{"compound": "reaction NH₃* + O* → NH₂* + OH* on Si-terminated TaSi₂(101̄2)", "method": "optB88-vdW//rev-vdW-DF2", "remark": "the same calculation in rev-vdW-DF2 missed its lab check; the surface itself rearranges; the barrier may be too low, as DFT didn't follow the whole path", "activation barrier from the separately adsorbed reactants [eV]": 0.89}